Simulation summary

Within GGA-PBEsol, Cr2Mn (space group C2/m) (+1.5% biaxial strain in the (010) plane) is found to have a D(E) averaged from about 0.2 eV below to about 0.2 eV above E_F of 1.279 states/eV per atom, a strain energy per atom of 8.140 meV atom⁻¹ and a direction-averaged in-plane stress σ_ip (positive for tension) of 7.708 GPa. tetragonal Co3Pt2Pd5 (space group P4/mmm, #123) was studied in GGA-PBEsol, where its D(E) averaged from about 0.2 eV below to about 0.2 eV above E_F equals 1.063 states/eV per atom, its spin polarisation in the vicinity of the Fermi level equals -51.56 % and its largest atomic spin magnetic moment equals 2.015 μ_B. Within HISS, CoPd2PtTe6 (space group R-3) is found to have a D(E) averaged from about 0.2 eV below to about 0.2 eV above E_F of 0.309 states/eV per atom. tetragonal ZrMnPd6 (space group P4/mmm, #123) (on the lattice of TaMnPd6) was studied in HSE06, where its D(E) averaged from about 0.2 eV below to about 0.2 eV above E_F equals 0.301 states/eV per atom, its spin polarisation in the vicinity of the Fermi level equals -11.81 % and its largest atomic spin magnetic moment equals 4.499 μ_B. Within WC, hexagonal K2In (space group P6/mmm, #191) is found to have a D(E) averaged from about 0.2 eV below to about 0.2 eV above E_F of 0.683 states/eV per atom and a Fermi-surface average of v_F of 3.563 10⁵ m/s. tetragonal F (space group I4/mmm, #139) was studied in LDA, where its D(E) averaged from about 0.2 eV below to about 0.2 eV above E_F equals 0.502 states/eV per atom and its Fermi-surface average of v_F equals 7.284 10⁵ m/s. Within HSE06, tetragonal CaCoSb2 (space group P4/nmm, #129) (at 4 GPa) is found to have a D(E) averaged from about 0.2 eV below to about 0.2 eV above E_F of 0.242 states/eV per atom, a spin polarisation in the vicinity of the Fermi level of 31.85 % and a largest atomic spin magnetic moment of 1.772 μ_B. cubic ZnSe2 (space group Fm-3m, #225) was studied in WC, where its D(E) averaged from about 0.2 eV below to about 0.2 eV above E_F equals 0.576 states/eV per atom and its Fermi-surface average of v_F equals 8.970 10⁵ m/s.